Simulation summary

| formula | case | method | remark | energy of the crystal that it was cut from relative to the bulk monoclinic (P21/c) phase [meV per cation] |
|---|---|---|---|---|
| free-standing (001) slab of tetragonal (P42/nmc) ZrO₂ with 6 cation layers | indices based on a 3.6 × 3.6 × 5.2 Å unit cell, F substituted for 2 O per 26 Å² on each face, 2 F per O removed | r2SCAN+rVV10 | not checked against measurements | 60.9 |
| substrate-free HfO₂ film with a thickness of 8 cation layers, cut parallel to the (011) plane of the polar Pca21 crystal | 1×2 slab, polar c axis, 3 added F⁻ at the positive face and as many F on O sites at the negative face per 74 Å² cell | PBEsol on r2SCAN+rVV10 geometries | not checked against measurements | 60.0 |
| unsupported 2-cation-layer Hf₀.₅Zr₀.₅O₂ (211) slab cleaved from the antipolar Pbca phase | indices defined for lattice constants 10.0, 5.2, 5.1 Å, hafnium and zirconium occupying alternate planes, nothing adsorbed | LDA on r2SCAN+rVV10 geometries | not checked against measurements | 26.8 |